{"compound": "GaAlO3", "space_group": "R3m", "system": "-0.8% biaxial strain in the (11-20) plane", "method": "DFT-PBE", "V/N [A^3/atom]": 9.8}
{"compound": "orthorhombic WMo3Te8", "space_group": "Imm2", "system": "uniaxial strain ∥ [001]: +0.5%", "method": "rev-vdW-DF2", "V/N [A^3/atom]": 25.5}
{"compound": "cubic Nb3Ag", "space_group": "Pm-3m", "method": "DFT-r2SCAN", "V/N [A^3/atom]": 17.8}
{"compound": "tetragonal Au4Al5In3", "space_group": "P-42m", "method": "DFT-PBE", "V/N [A^3/atom]": 20.6}